Simulation summary

| Crystal | Space group | Case | Theory | Result |
|---|---|---|---|---|
| BaSrZn2O2Se2 | P3m1 | (11-20) surface, ending in BaSrZn2O2Se2 over BaSrZn2O2Se2 | DFT (r2SCAN) | direction-averaged surface stress (tensile positive) -0.1 N/m |
| monoclinic ZrO2 | - | F_O–Al_Zr | hybrid DFT (HSE06) | defect magnetic moment μ in the q = +1 state 1 μB; defect magnetic moment μ in the q = 0 state 0 μB |
| NbRu | P4/mmm | (001) surface, ending in half a plane of Ru over Nb | DFT (r2SCAN) | E_surf 2.45 J m⁻² |
| cubic Rh3Pa3Sb4 | I-43d, no. 220 | Ge_Sb, in the growth that favours it most | r2SCAN with HSE06 band edges | formation energy in the 0 charge state with the Fermi level at the valence band maximum 0.65 eV; formation energy in the -1 charge state with the Fermi level at the valence band maximum 0.66 eV |